In₂PBr (No. 31) / HSE06@PBE / calculated E_g 0.61 eV
zinc-blende GaSb (F-43m) / B3LYP / calculated E_g 0.98 eV; vs experimental value: band gap 0.67 eV (direct)
GaIn₂P₃ (No. 156) / PBEsol / calculated E_g 0.54 eV
WO₃ (tungstia) (No. 221), (001) biaxial strain, ε = -1% / GW (G0W0 from PBE) / calculated E_g 1.10 eV; vs experimental value: unstrained WO3 (phase not stated): band gap 2.7 eV (indirect, approximate)
CuAu-ordered GaInP₂ (No. 115), (001) biaxial strain, ε = +2% / LDA / calculated E_g 0.86 eV; vs experimental value: unstrained GaInP2 (phase not stated): band gap 1.8 eV
MgPb (Pmma) / AM05 / calculated E_g 0.00 eV
Ta₂AlLaS₈ (No. 8), (001) biaxial strain, ε = -2% / HSE06@PBE / calculated E_g 1.82 eV
HSnPSe₃, free-standing 2D crystal / HSEsol / calculated E_g 2.00 eV
B2 MgY (Pm-3m) / optB88-vdW / calculated E_g 0.00 eV
HgMg4Te5 (I-4) / LAK / calculated E_g 2.33 eV
GeCdZn₄O₆ (No. 8) / LDA / calculated E_g 0.71 eV
CaCl2, sheet, +2.4% biaxial strain in its plane / HSE06 / calculated E_g 7.19 eV